According to HSE06, F on O's site in amorphous InGaZnO4 (cooled at 3 K/ps) (at an O site originally bonded to Ga at 1.84 Å, In at 2.06 Å, In at 2.12 Å) (remark: a learned potential made the glass; not checked against measurements; one site in one model) has a reaction energy ΔE for V_O (charge 0) + ½F2 → filled site (charge +1) with EF at the conduction band minimum (negative if favourable) of -4.19 eV and a reaction energy ΔE for V_O (charge +2) + ½F2 → filled site (charge +1) with EF at the conduction band minimum (negative if favourable) of -4.32 eV.